[r²SCAN+D3(BJ)] (110)-oriented SnSrO3 surface [Cmcm], film thickness 12.2 Å: electron affinity (EA) = 2.6 eV
[r2SCAN] RbScGeBr6 [P312], (11-20) surface, 3.5 Å film: electron affinity (EA) = 3.4 eV
[r2SCAN] (010)-oriented ReCoSr2O6 surface [P21/c], film thickness 5.5 Å (remark: not the ground state): electron affinity (EA) = 3.9 eV
[sX-LDA] (11-20)-oriented Sn2PbS3 surface [P-3m1], film thickness 8.2 Å: electron affinity (EA) = 3.6 eV
[LDA] (001)-oriented CaCs2F4 surface [I4/mmm], film thickness 22.1 Å: electron affinity (EA) = 0.7 eV
[PBEsol] (100)-oriented TiGeO4 surface [C2/m], film thickness 4.7 Å: electron affinity (EA) = 4.4 eV
[r²SCAN+D4] (101)-oriented Rb2TeO2F4 surface [I4/m], film thickness 10.2 Å: electron affinity (EA) = 2.5 eV
[PBEsol] GeP [R3m], sheet, 4 layers (remark: doubtful): electron affinity (EA) = 4.8 eV
[mBEEF] (11-20)-oriented Ga2CuAuO4 surface [P-6m2], film thickness 7.5 Å: electron affinity (EA) = 4.4 eV
[HSE06] SrCaTe4 [P4/nbm], (100) surface, 10.3 Å film: electron affinity (EA) = 3.6 eV
[r2SCAN] InSbGeTe4 [R3m], 2D sheet, 2 ML (remark: doubtful): electron affinity (EA) = 5.3 eV
[HSE06] (100)-oriented BiCaS2Cl surface [C2/m], film thickness 19.7 Å: electron affinity (EA) = 3.9 eV
[LDA] (001)-oriented HfY2O5 surface [Cmcm], film thickness 16.1 Å: electron affinity (EA) = 1.6 eV
[HSE12s] NaRhS2 [P-3m1], (11-20) surface, 7.2 Å film: electron affinity (EA) = 4.0 eV
[HSE06+D3] RhClI2 [C2/m], 2D sheet, 1-layer: electron affinity (EA) = 4.1 eV
[PBEsol] BiSbTe2Se, 2D sheet: electron affinity (EA) = 4.7 eV
[HSE06] (010)-oriented ZrKSe2F surface [P21/m], film thickness 7.7 Å: electron affinity (EA) = 3.0 eV
[HSE06] (010)-oriented HgAg2SiS3Te surface [Cm], film thickness 7.9 Å: electron affinity (EA) = 4.1 eV
[HSE06] (100)-oriented AlAg2BSe4 surface [I-4], film thickness 5.8 Å: electron affinity (EA) = 4.2 eV
[r2SCAN] CaRbCsCl4, (100) slab, around 8 angstroms thick, outermost calcium swapped out for cadmium: electron affinity (EA) = 2.4 eV
[HSE06] (100)-oriented TlSbF6 surface [C2/m], film thickness 7.6 Å: electron affinity (EA) = 3.7 eV
[HSE06] HgZn2O3 [Fdd2], (010) surface, 5.1 Å film: electron affinity (EA) = 3.4 eV
[TASK] MoSeTe [Imm2], 2D sheet, 2 ML: electron affinity (EA) = 3.7 eV
[PBEsol] (10-11)-oriented Os2SrO6 surface [P-31m], film thickness 3.4 Å: electron affinity (EA) = 4.3 eV